Simulation summary

AgAuSr2 (Amm2, orthorhombic) was studied in r2SCAN, where its electrons per atom (filled shells, Ag 4d) equals 9.9, its band centre from the Fermi level (filled shells, Ag 4d) equals -5.14 eV, its electrons per atom (filled shells, Au 5d) equals 9.9 and its band centre from the Fermi level (filled shells, Au 5d) equals -4.62 eV.
Within r2SCAN+rVV10, C7H11N3O (P21/m, monoclinic) is found to have a theoretical band gap of 4.3 eV.